DFT results

According to r2SCAN meta-GGA, an iodine dopant on a tellurium site in tetragonal Zr3Te2 (space group I4/mmm) (1 in 10) (remark: doubtful: it includes the strain energy of another functional's geometry) has a substitutional energy of 0.5 eV.

According to PET-MAD-S 1.6 (machine-learned potential), In substituting for Ga (5-fold site) in Ca2CuGa3Al4 (space group C222) (1 in 9) has a substitutional energy of 0.6 eV.

According to DFT-LDA, a mercury dopant on a cadmium site in orthorhombic BaCaCdSb2 (space group Cmc21) (1 in 6) (remark: doubtful: it includes the strain energy of another functional's geometry) has a substitutional energy of 0.1 eV.

According to r2SCAN meta-GGA, an iron dopant on a silicon site in orthorhombic barium orthosilicate (space group Pnma) (1 in 4) has a substitutional energy of 5.9 eV.

At the BEEF-vdW level, substitutional yttrium in bcc vanadium (1 in 32) shows a substitutional energy of 2.4 eV.

At the optB88-vdW level, a silver dopant on a zinc site (site 1 of 3) in monoclinic Mg2Zn5O7 (space group C2/m) (1 in 15) (remark: doubtful: it includes the strain energy of another functional's geometry) shows a substitutional energy of 3.8 eV.

According to HSE06 hybrid DFT, an arsenic dopant on a tin site in hexagonal Sc3RuCo2Sn3 (space group P-62m) (1 in 9) (remark: doubtful: it includes the strain energy of another functional's geometry) has a substitutional energy of -2.1 eV.

According to r2SCAN+rVV10, an aluminum dopant on a silicon site (site 2 of 2) in monoclinic Sn3Si3N8 (space group C2) (1 in 6) (remark: doubtful: it includes the strain energy of another functional's geometry) has a substitutional energy of 0.3 eV.

According to PET-OMat-S (machine-learned potential), V substituting for Ta (14-fold site) in Ta6MnAl6 (space group R-3m) (1 in 24) (remark: not the ground state) has a substitutional energy of 0.1 eV.

At the r2SCAN meta-GGA level, a carbon dopant on a nitrogen site in tetragonal SrLaRh2N2 (space group P-4m2) (1 in 8) (remark: doubtful) shows a substitutional energy of 1.3 eV.

At the HSE06 hybrid DFT level, a titanium dopant on a zirconium site (site 2 of 3) in trigonal Zr3W3Al2C4 (space group P3m1) (1 in 12) (remark: doubtful: it includes the strain energy of another functional's geometry) shows a substitutional energy of -0.1 eV.

At the DFT (PBEsol) level, a cesium dopant on a barium site in cubic barium disilicide (space group P4332) (1 in 16) (remark: doubtful) shows a substitutional energy of 2.0 eV.

At the PET-OMAD-S (machine-learned potential) level, a copper dopant on a magnesium site (14-fold site) in tetragonal Mg8YZn4 (space group I4/mmm) (1 in 32) shows a substitutional energy of 0.3 eV.

At the r2SCAN+SOC level, a sulfur dopant on a nitrogen site in hexagonal Nb2WCN2 (space group P-6m2) (1 in 8) shows a substitutional energy of 2.1 eV.

At the MACE-MPA-0 (machine-learned potential) level, a magnesium dopant on a palladium site in L12 VPd3 (1 in 24) shows a substitutional energy of -0.1 eV.

According to HSE06 hybrid DFT, an antimony dopant on a molybdenum site in tetragonal HfMoO4 (space group I41/amd) (1 in 4) (remark: doubtful: it includes the strain energy of another functional's geometry) has a substitutional energy of 3.0 eV.

According to rev-vdW-DF2, a rhenium dopant on a vanadium site in D022 vanadium trialuminide (1 in 9) (remark: doubtful: it includes the strain energy of another functional's geometry) has a substitutional energy of 0.5 eV.

According to PET-MAD-S 1.6 (machine-learned potential), a selenium dopant on a tellurium site (site 1 of 2) in monoclinic Pb5HgTe6 (space group C2/m) (1 in 24) has a substitutional energy of -0.2 eV.

According to HSE06 hybrid DFT, Ge substituting for As in LaPtAs (space group P63/mmc) (1 in 12) has a substitutional energy of 0.8 eV.

According to optB88-vdW, an yttrium dopant on a barium site in cubic barium lutetium tantalate (space group Fm-3m) (1 in 8) (remark: doubtful: it includes the strain energy of another functional's geometry) has a substitutional energy of 2.0 eV.

At the r2SCAN+rVV10 level, a lithium dopant on a nickel site in wolframite nickel tungstate (1 in 4) (remark: not the ground state) shows a substitutional energy of -0.6 eV.

At the r2SCAN meta-GGA level, Ga substituting for In (site 2 of 2) in CoIn (space group P6/mmm) (1 in 18) (remark: doubtful) shows a substitutional energy of -0.1 eV.

At the SevenNet-l3i5 (machine-learned potential) level, Ta substituting for Nb (site 1 of 2) in Hf2Nb3C5 (space group C2/m) (1 in 9) shows a substitutional energy of -0.3 eV.

According to r2SCAN meta-GGA, a tellurium dopant on a sulfur site (next to 2 Cd and 2 Zn) in tetragonal CdZnS2 (space group I-4m2) (1 in 16) has a substitutional energy of 1.1 eV.